| Compound | Case | Theory | Remark | Shortest W–W interatomic distance across the vacancy [Å] |
|---|---|---|---|---|
| a W vacancy in a stack of monoclinic HfO2(010) between W(110) electrodes with 5.6 more O per nm² | in the electrode's outer plane at interface 1, at a site bonded to 1 O + 10 W, 9.4×10¹³ per cm² | r2SCAN | one site in one model | 2.61 |